monoclinic Pr2Te4O11 (space group No. 15) by MS2 (remark: 4f levels left out) => calculated E_g^dir 3.75 eV